Computed values

Compound & Space group & System & Functional & Remark & Result \\
\hline
hexagonal TaZrN$_{2}$ & P$\bar{6}$m2, no. 187 & - & DFT-PBEsol & without LO-TO splitting & ω$_{max}$(Γ) 661 cm^-1 \\
orthorhombic FeNiB & Fmmm, no. 69 & uniaxially strained by +3% along [001] & DFT-PBEsol & - & density of states within about 0.2 eV of the Fermi energy 0.842 states/eV per atom; electron spin polarization in an energy window around E$_{F}$ -0.21 %; largest single-site spin moment (m$_{max}$) 1.543 Bohr magnetons; elastic strain energy 7.218 meV/atom; uniaxial stress (+ tensile, − compressive) 8.758 GPa \\